Simulation summary

r²SCAN+D3(BJ) predicts that Se3Cl2 in #14 (remark: doubtful) has a conduction-band effective mass of 0.95 m_e. revPBE predicts that Li8Se3O in #221 has a conduction-band effective mass of 0.43 m_e. PBE+D3 predicts that GeSi2O6 in #5 (-1.5% biaxial strain in the (001) plane) has a conduction-band effective mass of 0.53 m_e. DFT-r2SCAN gives InGaAlP3 in Cm (+1.6% biaxial strain in the (100) plane) (remark: doubtful) a conduction-band effective mass of 0.36 m_e. DFT (LDA) gives ordered Cs0.5Rb0.5Cl0.5I0.5 in #99 (-2.4% biaxial strain in the (001) plane) a conduction-band effective mass of 0.36 m_e. DFT-PBE gives ordered Na0.6Li0.4F in #166 (+4.5% uniaxial strain along [0001]) a conduction-band effective mass of 0.68 m_e. revPBE gives ordered Ba0.5Sr0.5TiO3 in #99 (+1.6% uniaxial strain along [110]) a conduction-band effective mass of 0.59 m_e. DFT (LDA) predicts that ordered AlSe0.75S0.25 in #156 (on the lattice of Ga4Se3S) has a conduction-band effective mass of 0.44 m_e. DFT-PBEsol predicts that 27R-silicon carbide in #160 (-2.4% uniaxial strain along [1-100]) has a conduction-band effective mass of 0.39 m_e. In experiments on unstrained SiC (phase not stated), the electron mass is 0.6 m_e. DFT-PBE gives KH2PO3S in #8 (+3% biaxial strain in the (100) plane) a conduction-band effective mass of 0.46 m_e. DFT-r2SCAN predicts that ordered Ga0.8Al0.2As0.2P0.2Sb0.6 in #8 has a conduction-band effective mass of 0.19 m_e. PBEsol+D3 predicts that MgCdSn2O6 in R3 (+0.75% biaxial strain in the (10-10) plane) has a conduction-band effective mass of 0.22 m_e.